Calculated properties

- rutile GeO2 in P42/mnm, Os on Ge's site, in its lowest form at each charge: HSE06 (remark: the spin is unsure; the supercell may bias an open shell's anisotropy; not checked against measurements) biaxial strain coefficient of the formation energy ((001) plane, tensile strain positive) in charge state +1, Fermi energy at the valence-band maximum -72 meV/%, strain coefficient of the formation energy for uniaxial stress along [100], tension positive, charge state q = +1, EF = VBM -20 meV/%
- gaseous InH2(NH3), name: amminedihydridoindium: binary-encounter-Bethe (BEB) theory on G0W0 levels//ωB97X-D3(BJ) (remark: not checked against measurements) peak position of the electron-impact ionization cross section 67 eV
- surface reaction CH3CH(CH3)NCHCNCH(CH3)CH3_ads → CH3CH(CH3)NCHCNC(CH3)CH3_ads + H_ads on CoSi2(110), Co/Si termination: harmonic transition-state theory on rev-vdW-DF2 (remark: this method missed its lab check on barriers) lg(k_fwd/s⁻¹) at 200 °C 3.2, lg(k_fwd/s⁻¹) at 300 °C 4.8, lg(k_fwd/s⁻¹) at 400 °C 6.0, log10 of the backward rate constant in site⁻¹ s⁻¹ at 300 °C and unit coverages 7.4
- amorphous ZrO2/amorphous Al2O3 heterostructure, O atom (bonded to 2 Zr at 1.98 to 2.03 Å with an angle of 139°; 5.3 Å from the defect's centre; 5.2 Å into the amorphous ZrO2 from the other interface) at an O vacancy (charge +1; spin moment 1 μB; 1.8 Å into the amorphous ZrO2 from the interface) in a stack: HSE06 ΔSCF (remark: atoms' shifts narrowly missed their lab check; one small model of the interface; the mean of any spin-split line) defect-induced shift in the O 1s binding energy of the same atom 0.16 eV